Formula & Symmetry & Case & Functional & Remark & Result \\
\hline
Mg2V2O7 & P-1 & interstitial H & r2SCAN with HSE06 band edges & further charges may be stable & unpaired electron number in the q = +1 state 0.00; unpaired electron number in the q = 0 state 1; unpaired electron number in the q = -1 state 2 \\
calcite-type gallium orthoborate(01-12) surface & - & top layer half a layer of BO, then O, from the bulk band edges & HSE & - & VBM depth below vacuum 9.84 eV \\
Tb2Ti2O5S2 & I4/mmm & point defect v_{Tb}, in the growth that favours it most & r2SCAN with HSE06 band edges & further charges may be stable & E_form at the VBM (q = +1) 1.99 eV; E_form at the VBM (q = -1) 3.96 eV; E_form at the VBM (q = -3) 5.38 eV \\
MnSbSe4 & P2/m & - & r2SCAN+rVV10 & - & saturation magnetic polarisation J_s 0.22 T; degree of spin polarisation at the Fermi energy 0.0 % \\
YGaO3(100) surface & C2/c & top layer Ga, then O and 2 O, from the bulk band edges & HSE & - & conduction band minimum below the vacuum level 3.53 eV \\
monoclinic rubidium tantalate & C2/m & point defect O_{i} & HSE & - & ε(+/2+) − E_v 0.58 eV; E_c − ε(+/2+) 4.55 eV; ε(0/+) − E_v 1.18 eV; E_c − ε(0/+) 3.95 eV; ε(2-/0) − E_v 2.94 eV; E_c − ε(2-/0) 2.19 eV \\
NaMnF4(001) surface & P2_1/c & top layer F, then F and NaMn, from the bulk band edges & HSE & - & VBM depth below vacuum 8.24 eV \\
Ca4GaNbO8 & P21/c & (10-1) surface, ending in Ca over O & r²SCAN & - & change in distance of the outermost Ca atoms from the slab midplane on relaxation -0.33 Å \\
Co5PtS8 & F-43m & (110) surface, ending in half a plane of S over half a plane of Co, half a plane of S and Co3PtS4 & r²SCAN & - & on-site magnetic moment μ of the outermost Co atoms 0.14 μB \\
AgTaO3 & R-3c & self-trapped hole & r²SCAN & - & trapping energy 0.57 eV; E_t − E_v 1.63 eV; strain energy of the distorted lattice 1.06 eV; migration barrier 0.20 eV \\
BaMg6Ag4 & P-6m2 & - & r²SCAN & - & heat of formation -0.17 eV per atom \\
MgBeSn2P4 & I-4 & point defect Li_{Be} & r2SCAN with HSE06 band edges & - & ε(-/0) − E_v 0.05 eV; E_c − ε(-/0) 1.82 eV \\
cubic Laves phase GdIr2(111) surface & - & top layer half a layer of Ir, then Gd & r²SCAN & - & direction-averaged surface stress (tensile positive) 3.4 N/m \\
lanthanum oxytelluride(103) surface & I4/mmm & top layer O, then La2Te & r²SCAN & - & E − E_VBM of occupied surface states 0.58 eV; direction-averaged surface stress (tensile positive) 1.4 N/m \\
PrV2Al20(110) surface & Fd-3m & top layer 1.5 Al (out of 5 Al), then half a layer of VAl, 2 Al, 3.5 Al (out of 5 Al) and PrVAl5 & r²SCAN & - & E_surf 1.29 J/m² \\
BaNbSbO6 & P-31c & Sb vacancy & DD-RSH-CAM & - & ε(-/0) − E_v 3.36 eV; E_c − ε(-/0) 2.58 eV; ε(2-/-) − E_v 4.00 eV; E_c − ε(2-/-) 1.94 eV; ε(5-/2-) − E_v 4.60 eV; E_c − ε(5-/2-) 1.34 eV \\